At the LAK on r2SCAN geometries level, an O atom (bonded to 2 In and 2 Zn; 2.91 Å from the defect) at an O vacancy holding one H (charge +1; as H on metal; the missing O was bonded to 2 In and 2 Zn; nearest metals Zn at 1.8 Å, Zn at 2.3 Å, In at 2.5 Å, In at 2.6 Å and Zn at 2.8 Å) in amorphous In-Zn-O with In:Zn = 1:3 (remark: such values missed their lab check; a learned potential made the glass) shows a ¹⁷O quadrupolar coupling constant C_Q of -3.40 MHz.
According to HSE06-D3(BJ)//r2SCAN+rVV10, the reaction O-H* + Ru(cymene)(chd) → O-Ru(cymene)(chd·H)* (Ru(cymene)(chd) = (1,3-cyclohexadiene)(p-cymene)ruthenium) at a full inhibitor layer of bis(dimethylamino)dimethylsilane (bound by SiMe2(NMe2)2 + H* → SiC4H12N* + C2H7N; 2.1 per nm²) on a-SiO$_2$ (4.1 OH/nm²) (lateral cell area: 1.45 nm²) (remark: not checked against measurements; one patch of a glass that a learned potential made; the slab has a lower form) has a ΔE, separated reactants → adsorbed products of 0.80 eV.
At the LAK level, YNi$_2$Ge$_2$ (I4/mmm) (r2SCAN-optimized geometry) shows a ρ₀λ product along a (constant mean free path approximation) of 12.3 ×10⁻¹⁶ Ω m², a resistivity–mean free path product for transport along c, constant-λ approximation of 9.42 ×10⁻¹⁶ Ω m² and a ρ$_{0λ}$ from the directionally averaged conductivity in the constant-mean-free-path approximation of 11.2 ×10⁻¹⁶ Ω m².
According to scalar-relativistic ωB97M-V, an isolated pair of neutral Ca and Sb atoms (lowest electronic state found, relative to the separate atoms) (remark: not checked against measurements) has a potential energy of interaction with the atoms 2 Å apart of 3.856 eV, a potential energy of interaction with the atoms 2.2 Å apart of 1.413 eV, a potential energy of interaction with the atoms 2.4 Å apart of 0.082 eV and a potential energy of interaction with the atoms 2.6 Å apart of -0.593 eV.